First-principles data

Mo3TaCo12 in R-3m by SevenNet-0 (machine-learned potential) → shear modulus (Hill average) 67.83 GPa, Young's modulus (Hill average) 186.8 GPa, elastic constant C11 359.3 GPa, elastic constant C12 206.7 GPa, elastic constant C13 192.4 GPa, elastic constant C33 367.8 GPa
ordered CuIn0.5Al0.5O2 in C2/m by SevenNet-l3i5 (machine-learned potential) → shear modulus (Hill average) 51.92 GPa, Young's modulus (Hill average) 139.4 GPa
ordered Sn0.2Ge0.2Si0.6 in R3m by MACE-MPA-0 (machine-learned potential) → shear modulus (Hill average) 33.45 GPa, Young's modulus (Hill average) 86.99 GPa, elastic constant C11 118.1 GPa, elastic constant C12 48.14 GPa, elastic constant C13 46.39 GPa, elastic constant C33 136.8 GPa
TiCrCN in P4/mmm by MACE-MPA-0 (machine-learned potential) (remark: not the ground state) → shear modulus (Hill average) 116.4 GPa, Young's modulus (Hill average) 293.3 GPa, elastic constant C11 321.1 GPa, elastic constant C12 149.3 GPa, elastic constant C13 112.9 GPa, elastic constant C33 450.8 GPa
ordered Mg0.2Cd0.8S in I-4m2 by PET-OMat-S (machine-learned potential) → shear modulus (Hill average) 18.25 GPa, Young's modulus (Hill average) 49.19 GPa, elastic constant C11 83.81 GPa, elastic constant C12 31.57 GPa, elastic constant C13 46.81 GPa, elastic constant C33 66.52 GPa
CuIn2Al3O8 in Cm by SevenNet-l3i5 (machine-learned potential) → shear modulus (Hill average) 51.87 GPa, Young's modulus (Hill average) 139.2 GPa, Poisson's ratio (Hill average) 0.342, longitudinal speed of sound in a polycrystal 6.422 km/s, transverse speed of sound in a polycrystal 3.149 km/s, elastic Debye temperature 468.0 K
PbSi2N4 in Pm by GFN1-xTB (tight binding) → shear modulus (Hill average) 56.91 GPa, Young's modulus (Hill average) 147.9 GPa
Zr4PtSi3 in Pm by MACE-MPA-0 (machine-learned potential) → shear modulus (Hill average) 72.10 GPa, Young's modulus (Hill average) 184.0 GPa
VNb5N6 in P-6m2 by PET-OMat-S (machine-learned potential) → shear modulus (Hill average) 157.6 GPa, Young's modulus (Hill average) 405.4 GPa, elastic constant C11 534.0 GPa, elastic constant C12 210.2 GPa, elastic constant C13 189.1 GPa, elastic constant C33 608.7 GPa
Cd2SeTe in R3m by LDA → shear modulus (Hill average) 14.42 GPa, Young's modulus (Hill average) 39.66 GPa, elastic constant C11 76.53 GPa, elastic constant C12 42.33 GPa, elastic constant C13 39.10 GPa
Al, started as R-3m by EAM (force field) → shear modulus (Hill average) 25.65 GPa, Young's modulus (Hill average) 69.05 GPa, energy relative to the hcp structure -1.16 meV/atom; vs observed: shear modulus = 25 GPa, Young's modulus = 68 GPa (wrought/cast)
Al4TeSe2S in P3m1 by SevenNet-l3i5+D3(BJ) (machine-learned potential) → shear modulus (Hill average) 11.85 GPa, Young's modulus (Hill average) 30.29 GPa, elastic constant C11 70.05 GPa, elastic constant C12 24.18 GPa, elastic constant C13 8.83 GPa, elastic constant C33 21.47 GPa
B3 BeSe by MACE-MPA-0 (machine-learned potential) → shear modulus (Hill average) 46.85 GPa, Young's modulus (Hill average) 118.9 GPa, elastic constant C11 130.7 GPa, elastic constant C12 63.56 GPa, elastic constant C44 58.56 GPa, Poisson's ratio (Hill average) 0.269
hexagonal diamond Si in P6_3/mmc by r²SCAN → shear modulus (Hill average) 67.94 GPa, Young's modulus (Hill average) 165.2 GPa, elastic constant C11 198.9 GPa, elastic constant C12 52.99 GPa, elastic constant C13 35.44 GPa; vs observed: Si (Fd-3m): shear modulus = 68.1 GPa (Voigt average of single-crystal constants), Young's modulus = 163 GPa (single crystal, listed for {111} crack plane)
MnRuPtNi5 in Immm by PET-OMat-S (machine-learned potential) → shear modulus (Hill average) 84.33 GPa, Young's modulus (Hill average) 219.6 GPa, Poisson's ratio (Hill average) 0.302, longitudinal speed of sound in a polycrystal 5.205 km/s, transverse speed of sound in a polycrystal 2.771 km/s, elastic Debye temperature 400.6 K
ZnSe by LDA → shear modulus (Hill average) 31.26 GPa, Young's modulus (Hill average) 81.85 GPa, elastic constant C11 97.43 GPa, elastic constant C12 58.48 GPa, elastic constant C44 42.93 GPa; vs observed: shear modulus = 29.1 GPa, Young's modulus = 67 GPa (polycrystal, standard CVD), C11 = 80.96 GPa (single crystal), C12 = 48.8 GPa (cubic, 293 K), C44 = 40.6 GPa (zinc blende)
WAs2 in I4/mmm by MACE-MPA-0 (machine-learned potential) → shear modulus (Hill average) 29.44 GPa, Young's modulus (Hill average) 82.58 GPa, elastic constant C11 267.1 GPa, elastic constant C12 103.8 GPa, elastic constant C13 118.7 GPa, elastic constant C33 135.7 GPa
Fe2Co5Cu3 in P3m1 by EAM (force field) → shear modulus (Hill average) 52.53 GPa, Young's modulus (Hill average) 141.4 GPa, elastic constant C11 227.0 GPa, elastic constant C12 143.3 GPa, elastic constant C13 86.85 GPa, elastic constant C33 293.4 GPa
YGaO3 in R32 by GGA-PBEsol → shear modulus (Hill average) 64.27 GPa, Young's modulus (Hill average) 171.6 GPa, elastic constant C11 290.5 GPa, elastic constant C12 149.1 GPa, elastic constant C13 122.6 GPa
Ru3Ge in Pm-3m by PET-OMat-S (machine-learned potential) → shear modulus (Hill average) 23.89 GPa, Young's modulus (Hill average) 69.28 GPa, elastic constant C11 251.9 GPa, elastic constant C12 221.7 GPa, elastic constant C44 32.47 GPa
YScSi2O7 in C2/c, C2 order with 33% unlike pairs by MACE-MPA-0 (machine-learned potential) → shear modulus (Hill average) 61.06 GPa, Young's modulus (Hill average) 160.7 GPa, highest zone-centre vibration of the computed cell 1059 cm⁻¹, energy relative to the C2 order with 100% unlike pairs 19.67 meV/atom, Poisson's ratio (Hill average) 0.316, longitudinal speed of sound in a polycrystal 7.944 km/s
MgCd2Se3 in P6_3mc by AM05 → shear modulus (Hill average) 15.05 GPa, Young's modulus (Hill average) 40.84 GPa, elastic constant C11 68.98 GPa, elastic constant C12 40.02 GPa, elastic constant C13 34.19 GPa
wurtzite InAs in P63mc by GGA-PBEsol (remark: doubtful) → shear modulus (Hill average) 24.46 GPa, Young's modulus (Hill average) 64.06 GPa, elastic constant C11 91.14 GPa, elastic constant C12 45.64 GPa, elastic constant C13 30.73 GPa, elastic constant C33 108.0 GPa; vs observed: InAs (F-43m): shear modulus = 28 GPa, Young's modulus = 74 GPa
zinc-blende CdSe in F-43m by MACE-MPA-0 (machine-learned potential) → shear modulus (Hill average) 12.49 GPa, Young's modulus (Hill average) 33.83 GPa, elastic constant C11 47.66 GPa, elastic constant C12 34.29 GPa, elastic constant C44 18.96 GPa; vs observed: CdSe (F-43m): Young's modulus = 53 GPa (film, on GaSb (211)B substrate, nanoindentation); CdSe (P63mc): shear modulus = 15.3 GPa
fluorite-type AuGa2 by PET-OMat-S (machine-learned potential) → shear modulus (Hill average) 18.32 GPa, Young's modulus (Hill average) 51.14 GPa, elastic constant C11 95.48 GPa, elastic constant C12 75.13 GPa, elastic constant C44 27.14 GPa, Poisson's ratio (Hill average) 0.396
PbSb2O6-type NiSb2O6 by GGA-PBEsol → shear modulus (Hill average) 68.62 GPa, Young's modulus (Hill average) 178.2 GPa, elastic constant C11 307.1 GPa, elastic constant C12 148.7 GPa, elastic constant C13 82.46 GPa, elastic constant C33 171.6 GPa
ST12 Ge by Tersoff (force field) → shear modulus (Hill average) 22.03 GPa, Young's modulus (Hill average) 54.14 GPa, energy relative to the lonsdaleite structure 484.7 meV/atom, Poisson's ratio (Hill average) 0.229, Vickers hardness (empirical estimate) 3.327 GPa, longitudinal speed of sound in a polycrystal 3.364 km/s; vs observed: Ge (Fd-3m): shear modulus = 54.8 GPa, Young's modulus = 138 GPa, microindentation hardness = 7.644 GPa, longitudinal speed of sound = 5400 m/s, or 5.4 km/s; Ge (cubic, Fd-3m): Poisson's ratio = 0.278
A15 Ta3Si in Pm-3n by SevenNet-l3i5 (machine-learned potential) → shear modulus (Hill average) 92.88 GPa, Young's modulus (Hill average) 242.3 GPa, elastic constant C11 376.2 GPa, elastic constant C12 122.0 GPa, elastic constant C44 75.15 GPa, Poisson's ratio (Hill average) 0.305
ordered GeSe0.375Te0.625 in Cm by PET-OMAD-S (machine-learned potential) → shear modulus (Hill average) 25.91 GPa, Young's modulus (Hill average) 64.22 GPa, Poisson's ratio (Hill average) 0.239, longitudinal speed of sound in a polycrystal 3.509 km/s, transverse speed of sound in a polycrystal 2.055 km/s, elastic Debye temperature 233.2 K
Sn4S7Se in P3m1 by PET-MAD-S 1.6+D3(BJ) (machine-learned potential) → shear modulus (Hill average) 22.30 GPa, Young's modulus (Hill average) 56.33 GPa, elastic constant C11 127.3 GPa, elastic constant C12 43.64 GPa, elastic constant C13 13.13 GPa, elastic constant C33 37.17 GPa
Mg3Sn in Pm-3m by PET-OMAD-S (machine-learned potential) → shear modulus (Hill average) 26.15 GPa, Young's modulus (Hill average) 66.99 GPa, elastic constant C11 75.78 GPa, elastic constant C12 38.52 GPa, elastic constant C44 32.83 GPa, Poisson's ratio (Hill average) 0.281
Pt3Ga2Sb2 in C2/m by PET-OMat-S (machine-learned potential) → shear modulus (Hill average) 28.19 GPa, Young's modulus (Hill average) 77.81 GPa